Computed values

one-shot HSE06 on r2SCAN+rVV10 orbitals and geometries run on a free-standing (101) film of 4 cation layers cut from polar orthorhombic (Pca21) ZrO2, polar axis c, 1×2 cell, with 1 × (O²⁻ added on the positive face and O²⁻ taken off on the negative face) per 74 Å² cell (remark: not checked against measurements; it may have no barrier to the lower form; only metastable; the k-mesh can miss a band edge) finished: electron affinity from the bulk CBM at the positive polar surface = 1.99 eV, electron affinity E_vac − E_C (bulk E_C, surface with negative bound polarization charge) = 2.02 eV
r2SCAN+rVV10 run on vacuum-separated Hf₀.₅Zr₀.₅O₂ (010) slab containing 6 cation planes and constructed from the antipolar orthorhombic structure (space group Pbca), indexed on a 10.0 × 5.2 × 5.1 Å cell, Hf and Zr in alternate planes, at -1.5% biaxial strain, bare (remark: not checked against measurements; the k-mesh can miss a band edge) finished: χ (from bulk CBM, face with higher E_vac) = 3.85 eV, electron affinity measured from the bulk E_C to the lower of the two surface vacuum levels = 3.64 eV
r2SCAN+rVV10 run on free-standing (100) slab of monoclinic (P21/c) HfO₂ with 6 cation layers, with 1 HF taken up on each face per 27 Å² cell (remark: not checked against measurements; sensitive to the arrangement of H; the k-mesh can miss a band edge) finished: EA (bulk band edge, mean of both faces) = 3.75 eV